DFT results

PBEsol ΔSCF on r²SCAN geometries predicts that the (Vac_Si–H_i) defect complex in α-quartz SiO2 (charge -3, atom: O with 1 Si at 1.54 Å, 1.7 Å from the defect) (remark: such values missed their lab check; an unsure alignment) has a core-level O 1s binding-energy shift (relative to the perfect crystal) of -5.75 eV.
RPBE//rev-vdW-DF2 predicts that the Al(CH3)2Cl2* + TiCl3* ⟶ Ti(CH3)Cl3* + Al(CH3)Cl2* step at the Al-terminated γ-TiAl (110) slab (remark: may include the slab's own magnetism; the saddle is only one stage's, and another may be higher; DFT didn't follow the whole path; the saddle is mainly another motion than the bond's breaking) has an activation barrier from the separately adsorbed reactants of 1.07 eV.
a collision-limit estimate on ωB97M-V//PBE0-D3(BJ) predicts that the gas-phase reaction GeCl3(OSiH3) → GeCl2(OSiH3) + Cl (remark: not checked against measurements) has a log10 of an upper bound on the high-pressure rate constant in s⁻¹ (200 °C) of -24.7, a log10 of an upper bound on the high-pressure rate constant in s⁻¹ (300 °C) of -17.5 and a log10 of an upper bound on the high-pressure rate constant in s⁻¹ (400 °C) of -12.4.
scalar-relativistic r²SCAN predicts that an isolated neutral He–Br atom pair (lowest-lying state found, unrestricted orbitals) has a net number of unpaired spins (0.07 Å apart) of 1, a net number of unpaired spins (0.1 Å apart) of 1, a net number of unpaired spins (0.125 Å apart) of 1, a net number of unpaired spins (0.15 Å apart) of 1, a net number of unpaired spins (0.2 Å apart) of 1 and a net number of unpaired spins (0.25 Å apart) of 1.
r2SCAN gives the nitrogen-on-oxygen substitutional defect in InGaZnO4 (amorphous, 270 K/ps cooling) (O site, pre-defect nearest-neighbor distances 1.87 Å (Ga), 1.92 Å (Ga), 2.18 Å (In), 2.22 Å (Zn)) (remark: a learned potential made the glass; not checked against measurements, and a related check on crystals missed; a single hole may be bound too weakly; one site in one model; may include the glass's own relaxation) a transition level below conduction band (+1/0) of 0.86 eV, a transition level below conduction band (0/-1) of 0.61 eV, a transition level above valence band (+1/0) of 0.30 eV and a transition level above valence band (0/-1) of 0.55 eV.
rev-vdW-DF2 predicts that atomic Cl adlayer on Al-terminated Al3Ta(110) (slab cell with a surface area of 1.4 nm²) (remark: the surface itself rearranges; at best metastable in rev-vdW-DF2; lies above a mixture of thinner and denser layers in rev-vdW-DF2; may be far too high, as forms that rebuild the surface were set aside) has a work function (10.8 per nm²) of 5.50 eV, a mean Bader charge per adsorbate (10.8 per nm²) of -0.81 e, a work function (11.5 per nm²) of 5.49 eV and a mean Bader charge per adsorbate (11.5 per nm²) of -0.82 e.
r²SCAN-D4/SMD//B3LYP-D4 with no outer waters predicts that the aqueous conversion of [Zn(CH5N)(H2O)5]²⁺ (octahedral, singlet, ligand bound by 1 amine N) to [Zn(CH5N)(H2O)4]²⁺ (trigonal bipyramidal, singlet, ligand bound by 1 amine N) (balanced by liquid water; ligand, in any protonation state: methylamine) (remark: not checked against measurements) has a standard Gibbs energy change at 25 °C of 6.2 kJ/mol.
RPBE//rev-vdW-DF2 predicts that the reaction Ir(acac)(CO)2(g) + 2 AlI3(g) → IrAl(s) + Al(acac)I2(g) + 2 CO(g) + 2 I2(g) (acac: acetylacetonate) (remark: this method missed its lab check, putting depositions too far uphill) has an electronic reaction energy of 1.24 eV, a reaction free energy with each gas at 1 bar (200 °C) of 0.03 eV, a reaction free energy with each gas at 1 bar (300 °C) of -0.20 eV and a reaction free energy with each gas at 1 bar (400 °C) of -0.43 eV.